bare (-111)-oriented monoclinic HfO2 surface, one impact of a neutral 35 eV Ar atom, incident along the normal, aimed at a point 0.1 Å from the highest Hf atom, on a line that passes 1.69 Å from O at the top and 0.10 Å from Hf 0.9 Å below the top, slab at 0 K, at the moment of the greatest force on the projectile | r²SCAN molecular dynamics (remark: the total energy wasn't well conserved; one trajectory, not a mean) | projectile's kinetic energy 2.29 eV
α-quartz SiO2 (space group P3221), As on Si's site next to Sn on Si's site, charge 0, spin 1/2, about C1 symmetry, nucleus: O with 1 Si at 1.62 Å and 1 As at 1.79 Å, 1.79 Å from the atom with the most spin | r²SCAN on HSE06 geometries (remark: this charge is never the stable one; in a test radical the isotropic part was over 25% off the all-electron value) | isotropic hyperfine interaction with the oxygen-17 nucleus -158 MHz | ¹⁷O dipolar hyperfine coupling T (A∥ = a_iso + 2T) -32.9 MHz